{"compound": "InCu2Ca", "space_group": "Pmma", "method": "HSE12s", "density of states within about 0.4 eV of the Fermi level [states/eV per atom]": 0.332}
{"compound": "CuTi6Te2", "space_group": "P-62m", "method": "PBEsol", "bulk modulus [GPa]": 129}
{"compound": "Ru5Ti", "space_group": "Cmmm", "method": "HSE06", "density of states within about 0.2 eV of the Fermi level [states/eV per atom]": 0.641}
{"compound": "HgNiRhCd", "space_group": "F-43m", "method": "MACE-MPA-0 (machine-learned potential)", "formation energy [eV/atom]": 0.09}
{"compound": "AlAu2Zr", "space_group": "Fm-3m", "method": "MS-PBEl", "volume [Å³/atom]": 17.9}
{"compound": "Sr2IrRuFe2Si4", "space_group": "C222", "method": "MACE-MPA-0 (machine-learned potential)", "lowest optical phonon at the zone centre (negative if imaginary) [cm⁻¹]": 99.23}
{"compound": "CoCaGeSi2", "space_group": "I4mm", "method": "SCAN", "density of states within about 0.2 eV of the Fermi level [states/eV per atom]": 0.365}
{"compound": "InAgTe2", "space_group": "P-4m2", "method": "PBEsol", "remark": "doubtful: two programs disagree under PBEsol", "lattice thermal conductivity across the c axis at 300 K [W/(m K)]": 3.061, "observed": "InAgTe2 (chalcopyrite, I-42d): thermal conductivity = 1.55 W/(m K)"}
{"compound": "NaKRbAs", "space_group": "P63mc", "method": "r²SCAN", "lowest optical phonon at the zone centre (negative if imaginary) [cm⁻¹]": 44.62}
{"compound": "GaCa2Ge", "space_group": "Amm2", "method": "r²SCAN", "electron-phonon coupling constant λ": 0.189, "electrons' mean free path at 300 K [nm]": 10.41}
{"compound": "Mg2Al2S2Se3", "space_group": "P-3m1", "method": "r²SCAN+D3(BJ)", "mean electron effective mass [m_e]": 0.39}
{"compound": "NbHf3CN2", "space_group": "I4mm", "method": "SG4", "calculated band gap [eV]": 0.00}